PBE run on trigonal Al1 As6 B1 In4 (P3m1) (remark: doubtful: it includes the strain energy of another functional's geometry) finished: E_form = -0.04 eV/atom